The (110) surface of Fe2PtPdNi2 (P4/mmm, No. 123) (7.4 Å film) was studied in EAM (force field), where its specific surface energy equals 2.02 J/m^2.

The (110) surface of ScNiAl4 (P2_1/m, No. 11) (11.4 Å film) was studied in r2SCAN+rVV10, where its specific surface energy equals 1.88 J/m^2.

Within HSE06, the (100) surface of SrTcO3 (C2/m, No. 12) (12.2 Å film) (remark: doubtful: it includes the strain energy of another functional's geometry) is found to have a specific surface energy of 0.44 J/m^2.

Within r2SCAN, the (100) surface of SmRh2B2C (I4/mmm, No. 139) (3.8 Å film) (remark: doubtful: the cell isn't fully relaxed) is found to have a specific surface energy of 1.88 J/m^2.

The (100) surface of Sr2ScO3Cl (P4/nmm, No. 129) (6.1 Å film) was studied in vdW-DF2 (remark: doubtful: it includes the strain energy of another functional's geometry), where its specific surface energy equals 0.99 J/m^2.

The (11-20) surface of SrIrZnSn (R3m, No. 160) (6.6 Å film) was studied in HSE06 (remark: doubtful: it includes the strain energy of another functional's geometry), where its specific surface energy equals 0.95 J/m^2.

Within PBEsol, the (100) surface of LaPdGe2Si (I4mm, No. 107) (11.1 Å film) is found to have a specific surface energy of 1.05 J/m^2.

The (110) surface of ordered NbW0.5Mo0.5 (F-43m, No. 216) (6.8 Å film) was studied in SevenNet-0 (machine-learned potential), where its specific surface energy equals 2.66 J/m^2.

The (110) surface of La2RhSn4 (Amm2, No. 38) (4.8 Å film) was studied in PBEsol, where its specific surface energy equals 0.98 J/m^2.

The (101) surface of MgGa2Te4 (I-42m, No. 121) (16.1 Å film) was studied in r2SCAN, where its specific surface energy equals 0.32 J/m^2.

Within PBEsol, the (110) surface of Sr4Mg3Ag (P4/mmm) (14.3 Å film) is found to have a specific surface energy of 0.56 J/m^2.

Within r2SCAN, the (11-20) surface of ordered Hf0.5Zr0.5As0.5P0.5 (P-3m1, No. 164) (5.5 Å film) is found to have a specific surface energy of 1.73 J/m^2.

Within vdW-DF-cx, the (100) surface of Ca2LaIr (Pnma, No. 62) (3.8 Å film) is found to have a specific surface energy of 1.01 J/m^2.

Within PET-OMAD-S (machine-learned potential), the (010) surface of Ca2CuGe2 (C2/m) (6.5 Å film) is found to have a specific surface energy of 1.03 J/m^2.

Within r2SCAN+D3(BJ), the (11-20) surface of Pt2AgCu4 (R3m) (5.4 Å film) is found to have a specific surface energy of 2.23 J/m^2.

Within HSE06, the (10-10) surface of Hf2Ni4ZnGa (P-3m1, No. 164) (10.5 Å film) (remark: doubtful: it includes the strain energy of another functional's geometry) is found to have a specific surface energy of 2.40 J/m^2.

Within MACE-MPA-0 (machine-learned potential), the (010) surface of TbIr2B2 (Fddd, No. 70) (4.6 Å film) is found to have a specific surface energy of 1.79 J/m^2.

The (010) surface of Hf2PtGe2 (C2/m, No. 12) (8.1 Å film) was studied in PBEsol, where its specific surface energy equals 2.01 J/m^2.

Within MACE-MPA-0 (machine-learned potential), the (010) surface of AuCoS2 (P2/c, No. 13) (6.6 Å film) is found to have a specific surface energy of 0.54 J/m^2.

Within r2SCAN, the (010) surface of PdSnS (Pca2_1, No. 29) (6.1 Å film) is found to have a specific surface energy of 0.99 J/m^2.

Within PET-OMat-S (machine-learned potential), the (100) surface of ordered In0.2Al0.8N (I-4, No. 82) (10.6 Å film) is found to have a specific surface energy of 3.19 J/m^2.

Within AM05, the (001) surface of Co5Ni2 (C2/m, No. 12) (10.8 Å film) (remark: doubtful: it includes the strain energy of another functional's geometry) is found to have a specific surface energy of 3.29 J/m^2.

Within HSE06, the (110) surface of MgInBi (F-43m, No. 216) (5.0 Å film) (remark: doubtful: it includes the strain energy of another functional's geometry) is found to have a specific surface energy of 0.45 J/m^2.

The (110) surface of CrAl (Imma, No. 74) (8.6 Å film) was studied in LDA (remark: doubtful: it includes the strain energy of another functional's geometry), where its specific surface energy equals 2.63 J/m^2.

Within LDA, the (001) surface of Sc2N (I4_1/amd, No. 141) (9.5 Å film) (remark: doubtful: it includes the strain energy of another functional's geometry) is found to have a specific surface energy of 1.56 J/m^2.

The (001) surface of VPt4Pd2 (C2/m, No. 12) (12.2 Å film) was studied in HSE06 (remark: doubtful: it includes the strain energy of another functional's geometry), where its specific surface energy equals 2.00 J/m^2.

The (100) surface of Ag2HgGeSe4 (I-42m, No. 121) (14.7 Å film) was studied in PBEsol, where its specific surface energy equals 0.40 J/m^2.

Within MACE-MPA-0 (machine-learned potential), the (010) surface of Sn3GeO8 (Immm) (9.9 Å film) is found to have a specific surface energy of 1.02 J/m^2.

The (110) surface of CaLaCuTe3 (P21/m) (7.7 Å film) was studied in r2SCAN, where its specific surface energy equals 0.45 J/m^2.

The (11-20) surface of Zr2AlC (R-3m) (4.9 Å film) was studied in HSEsol (remark: doubtful: it includes the strain energy of another functional's geometry), where its specific surface energy equals 2.45 J/m^2.

The (11-20) surface of AgCu (R-3m) (4.1 Å film) was studied in vdW-DF-cx, where its specific surface energy equals 1.64 J/m^2.

Within PBEsol, the (10-10) surface of Mg3La3Pt2Pd (P-62m) (6.6 Å film) is found to have a specific surface energy of 1.11 J/m^2.